orthorhombic InS (indium monosulfide) in Pnnm, no. 58; GLLB-SC; CBM effective mass 0.51 m_e; vs observed: electron mass 0.4 m_e (orthorhombic)
CsNiO2 in Cmcm, no spin; DFT-r2SCAN; E − E(FM start) 167.2 meV per Ni atom
tetragonal ordered AuMg0.5Zn0.5 in P4/mmm, no. 123; DFT-r2SCAN; near-Fermi-level density of states (DOS, window half-width ≈ 0.2 eV) 0.233 states/eV per atom; Fermi velocity averaged over the Fermi surface 13.31 10⁵ m/s
monoclinic Au2BiLuBa2Te6 in C2/m, no. 12; DFT-r2SCAN; hole effective mass (harmonic mean over directions) 0.412 m_e
ZnBi2Te in R3m; PET-OMAD-S+D3(BJ) (machine-learned potential); c44 14.08 GPa; Poisson's ratio (Voigt–Reuss–Hill average) 0.331
trigonal Al2TaTi3C2 in P3m1, no. 156, (10-10)-plane biaxial strain: +1.5%; DFT-PBEsol; near-Fermi-level density of states (DOS, window half-width ≈ 0.2 eV) 0.369 states/eV per atom; strain energy per atom 6.601 meV/atom; half-trace of the in-plane stress tensor (compression negative) 5.091 GPa
tetragonal LaCsSi2O6 in P4/mmm, no. 123; DFT-r2SCAN; CBM effective mass 0.27 m_e
triclinic C6H4S4 in P-1, no. 2; PET-OMat-S+D3(BJ) (machine-learned potential) (remark: without LO-TO splitting); top zone-centre optical mode 3166 cm⁻¹
orthorhombic GaPdNiSrSi in Pma2, no. 28; DFT-r2SCAN; ΔE_f -0.6 eV per atom
rhombohedral V2TaHfO6 in R3, no. 146, P = 15 GPa; DFT-r2SCAN; unit-cell parameter a 5.030 angstrom; lattice parameter c 14.50 angstrom; density 8.738 g cm⁻³; avg. NN distance r_NN 2.010 angstrom; minimum distance from V to its nearest neighbors 2.019 angstrom; longest center-to-vertex distance in the V coordination polyhedron 2.091 angstrom
hexagonal MoSe2 (molybdenum diselenide) in P-6m2, no. 187, P = 2 GPa; DFT-PBEsol; hole effective mass (harmonic mean over directions) 1.054 m_e; vs observed: MoSe2 (phase not stated): hole mass 0.67 m_e (monolayer, spin-resolved, lighter of two spin-split valence bands)
monoclinic YNa2SbO4 in P2/m, no. 10; DFT-HSE06; CBM effective mass 0.45 m_e
monoclinic C10H10Cl4N2Zn in P2_1/c, no. 14; CAM-B3LYP; calculated lowest direct bandgap 6.373 eV
orthorhombic MnTe2 (manganese ditelluride) in Cmce, no. 64; rev-vdW-DF2; 589 nm reflectivity 48.41 %; index of refraction at 589 nm 2.988; extinction coefficient k at 589 nm 2.695; index of refraction at 193 nm 1.666; extinction coefficient k at 193 nm 1.516
TaW5Re in Fmm2; MACE-MPA-0 (machine-learned potential) (remark: without LO-TO splitting); top zone-centre optical mode 194 cm⁻¹
tetragonal Cd3Hg2S4Se in I-4m2, no. 119; DFT-PBEsol (remark: doubtful: the gap is so narrow that the bands may be inverted); hole effective mass (harmonic mean over directions) 0.087 m_e
monoclinic Co2CrTe4 in C2/m, no. 12; DFT-PBEsol; ΔE_f -0.2 eV per atom
orthorhombic Ni14PtFe in Amm2, no. 38, -2.25% biaxial strain parallel to (100), zero out-of-plane strain; DFT-PBEsol; avg. NN distance r_NN 2.412 angstrom; minimum distance from Fe to its nearest neighbors 2.417 angstrom; longest center-to-vertex distance in the Fe coordination polyhedron 2.488 angstrom
trigonal Sn2TaS3Se3 in P3m1, no. 156; r2SCAN+D3(BJ); volume per atom 23 Å^3/atom
hexagonal Cu2Co5Ru in P-6m2, no. 187, sheared by +3.38% between the [11-20] and [0001] axes; PBEsol+DMFT; long-time d-shell moment in the paramagnet (maximum over sites) 0.805 Bohr magnetons; maximum short-time (τ = 0) d-shell moment 1.614 Bohr magnetons; QP mass enhancement 2.034
rhombohedral PdNiBe2O6 in R3, no. 146; DFT-PBEsol (remark: doubtful: it relaxed to a cell whose proportions differ from the given one's by over 8%); volume per atom 9 Å^3/atom
trigonal LuYN2 in P-3m1, no. 164, (0001)-plane biaxial strain: +2.4%; PET-MAD-S 1.6 (machine-learned potential); strain energy per atom 17.74 meV/atom; half-trace of the in-plane stress tensor (compression negative) 8.206 GPa
hexagonal CrS (chromium(II) sulfide) in P6_3/mmc, no. 194; DFT-HSE06 (remark: not the ground state); near-Fermi-level density of states (DOS, window half-width ≈ 0.2 eV) 0.304 states/eV per atom; spin polarisation near the Fermi level 20.99 %; largest atomic spin magnetic moment 3.259 Bohr magnetons; vs observed: CrS (C2/c): ordered moment 3.4 μB (for Cr, 77 K)
MgMoF6 in Fm-3m; r2SCAN+SOC; near-Fermi-level density of states (DOS, window half-width ≈ 0.2 eV) 0.745 states/eV per atom; largest atomic spin magnetic moment 1.738 Bohr magnetons; largest absolute orbital contribution to an atom's magnetic moment 0.326 Bohr magnetons